Task: estimate the r2SCAN result for MgHgS2 in Pmc21.
Answer: m_e* along a 0.20 mₑ, electron effective mass along the c axis 0.21 mₑ and effective mass of electrons along the crystallographic b axis 0.23 mₑ

Q: What does r2SCAN give for AgSeO4 in Pnma?
A: The effective mass of electrons along the crystallographic b axis is 2.8 mₑ, the electron effective mass along the c axis is 4.0 mₑ and the m_e* along a is 5.8 mₑ.

Q: What does r2SCAN give for CsTlZrF6 in P312?
A: The electron effective mass in the ab plane is 3.7 mₑ and the electron effective mass along the c axis is 0.62 mₑ.

Task: estimate the r2SCAN result for La2PaPuN6 in No. 14.
Answer: effective mass of electrons at an angle of 22° to the normal of the (100) plane 2.4 mₑ, effective mass of electrons along the crystallographic b axis 3.0 mₑ and electron effective mass m_e* at 2° to [10−1] 28 mₑ